Simulation summary

α-cristobalite SiO$_2$(101) surface with 4.9 single silanol groups per nm², N atom (in C12H33N4Ti; bonded to 2 C and Ti; N-C 1.45 to 1.46 Å, N-Ti 1.90 Å; one of 2 alike) of reacted Ti(NEtMe)4 (turned into C12H33N4Ti (with H from the slab, on O)), coverage 0.61 per nm² by HSE06 ΔSCF on r2SCAN+rVV10 geometries (remark: not checked against measurements; other products may be lower) -> core-level N 1s binding-energy shift (relative to N bonded to 2 C and Ti in gaseous Ti(NEtMe)4) 0.30 eV
bare AlN(10-10), N atom (in C9H17HfN2; bonded to 2 C and Hf, and to Al of the surface; one of 2 alike) of reacted HfCp(NMe2)3 (split into C9H17HfN2 (on Al and N) and C2H6N (on Al)), coverage 0.59 per nm² by HSE06 ΔSCF on r2SCAN+rVV10 geometries (remark: not checked against measurements; other products may be lower) -> core-level N 1s binding-energy shift (relative to N bonded to 2 C and Hf in gaseous HfCp(NMe2)3, a mean over 3 such atoms) 0.90 eV
clean (010) face of orthorhombic NiSi (Pnma, shortest axis b), N atom (in C8H24N4Ta; bonded to 2 C and Ta, and to Ni of the surface) of reacted Ta(NMe2)5 (split into C8H24N4Ta (on Ni and Si) and C2H6N (on Ni and Si)), coverage 0.44 per nm² by PBEsol ΔSCF on r2SCAN+rVV10 geometries (remark: not checked against measurements; the thin slab distorts; the surface is metastable, as it has a lower form; other products may be lower) -> core-level N 1s binding-energy shift (relative to N bonded to 2 C and Ta in gaseous Ta(NMe2)5, a mean over 5 such atoms, after adding the adsorbate-free surface's work function) 1.07 eV
am-HfO$_2$ with a surface F concentration of 6.7 at./nm², N atom (bonded to N) of intact adsorbed N2O, coverage 0.84 per nm² by r2SCAN ΔSCF on r2SCAN+rVV10 geometries (remark: not checked against measurements; one small patch, and a learned potential made the glass; the surface is metastable, as it has a lower form; less sure, as electrons probably drifted into a level that the hole pulls down) -> core-level N 1s binding-energy shift (relative to N bonded to N in gaseous N2O) -0.49 eV, final-state (screening) part of the N 1s shift (relative to N bonded to N in gaseous N2O) -1.85 eV
β-Si$_3$N$_4$(0001) (6.0 NH$_2$/nm², 6.0 NH/nm²), N atom (in C2H10N3Si; bonded to 2 C and Si) of the adsorbed product of the step N-SiH(NMe2)2* + N2H4 → N-SiH(NMe2)(NHNH2)* + HNMe2 (earlier: SiH(NMe2)3 binds at N-H and loses NMe2 as HNMe2), coverage 0.67 per nm² by HSE06 ΔSCF on r2SCAN+rVV10 geometries (remark: not checked against measurements; the product may have lower forms) -> core-level N 1s binding-energy shift (relative to N bonded to 2 C and Si in gaseous SiH(NMe2)3) -1.01 eV
SiO$_2$-on-Si$_3$N$_4$ structure, N atom (bonded to 1 H at 1.01 Å, 1 P at 1.70 Å and 1 Si at 1.73 Å; bonded to the added P; 0.5 Å into the amorphous Si3N4 from the interface) at a Si dangling bond (backed by three N) with P in place of the Si (charge 0; 2.1 Å into the amorphous Si3N4 from the interface) in a stack by HSE06 ΔSCF (remark: atoms' shifts narrowly missed their lab check; one small model of the interface) -> core-level N 1s binding-energy shift (relative to the mean line inside the amorphous Si3N4 without the defect) 1.09 eV
bare Mo(110), N atom (bonded to 2 C and Hf) of intact adsorbed Hf(NEt2)4, coverage 0.65 per nm² by RPBE ΔSCF on r2SCAN+rVV10 geometries (remark: not checked against measurements; the hole is probably overscreened in this small cell; a charge-transfer final state, so the main line may lie higher) -> core-level N 1s binding-energy shift (relative to N bonded to 2 C and Hf in gaseous Hf(NEt2)4, after adding the adsorbate-free surface's work function) -0.05 eV
adsorbate-free Pd(111), N atom (bonded to 2 C and Hf; one of 2 alike) of intact adsorbed Hf(NMe2)4, coverage 0.95 per nm² by r2SCAN ΔSCF on r2SCAN+rVV10 geometries (remark: not checked against measurements) -> core-level N 1s binding-energy shift (relative to N bonded to 2 C and Hf in gaseous Hf(NMe2)4, after adding the adsorbate-free surface's work function) -0.18 eV, initial-state part of the N 1s shift (relative to N bonded to 2 C and Hf in gaseous Hf(NMe2)4, after adding the adsorbate-free surface's work function) 1.60 eV, final-state (screening) part of the N 1s shift (relative to N bonded to 2 C and Hf in gaseous Hf(NMe2)4, after adding the adsorbate-free surface's work function) -1.78 eV
wurtzite GaN, point defect Ag$_\text{Ga}$, charge -2, atom: N with 3 Ga at 1.86 to 1.87 Å and 1 Ag at 2.26 Å, 2.3 Å from the defect by PBEsol ΔSCF on r2SCAN geometries (remark: such values missed their lab check) -> core-level N 1s binding-energy shift (relative to the perfect crystal) -1.66 eV
gaseous N,N'-dimethylacetamidine (HMe-amd), N atom (bonded to 2 C), isolated molecule by CCSD(T) with a fixed core hole on r2SCAN+rVV10 geometries -> core-level N 1s binding-energy shift (relative to N bonded to 3 H in gaseous NH3) -2.34 eV